Computed values

sapphire (Al2O3) was studied in the RPA on the bulk modulus (on r²SCAN's orbitals), where its bulk modulus in the random-phase approximation equals 258 GPa. Experimentally, Al2O3 (R-3c) has a bulk modulus of 250 GPa (ceramic, 293 K, 99.8% Al2O3, 0.2% MgO, 96% dense).